r2SCAN+rVV10 run on 4H-SiC(0001), with one OH on each top Si atom, reaction O-H* + InMe3 → O-InMe2* + CH4 (first ligand exchange), 0.98 nm² cell (remark: this method missed its lab check on barriers; on the hexagonally stacked one of this polytype's two terraces) finished: forward barrier from the adsorbed state = 0.54 eV, energy of the activated complex with the isolated reactants taken as zero = -0.17 eV, activation barrier for the reverse reaction, starting from the adsorbed products = 1.76 eV, overall barrier height including desorption, max(Ej − Ei) over all states i and later states j = 0.54 eV
r2SCAN+rVV10 run on monoclinic ZrO2, space group P21/c, with Si on 3.12% and Sn on 3.12% of cation sites, stress-free, one quasi-random Zr30SiSnO64 cell (remark: not checked against measurements) finished: shortest lattice parameter of the pseudocubic cell = 5.155 Å, pseudocubic lattice parameter bpc, with apc ≤ bpc ≤ cpc = 5.172 Å, longest edge of the pseudocubic cell = 5.351 Å
DD-PBE0 run on Cl_O in amorphous In-Ga-Zn-O (In:Ga:Zn = 1:1:2), at an O site originally bonded to Zn at 1.94 Å, Zn at 2.00 Å, In at 2.12 Å, Ga at 2.14 Å (remark: a learned potential made the glass; not checked against measurements; one site in one model; one of its charges may have a lower form; includes a lasting rearrangement of the glass) finished: E_CBM - E(1+/1−) = -0.47 eV
r2SCAN with HSE06 band edges run on ordered Ga0.75Al0.25P (P-43m), La(Al), an ordered alloy, with the pure elements as reservoirs (remark: not converged with the cell's size; not checked against measurements) finished: defect formation energy at mid-gap = 1.04 eV, equilibrium charge state for a mid-gap Fermi level = 0.00 e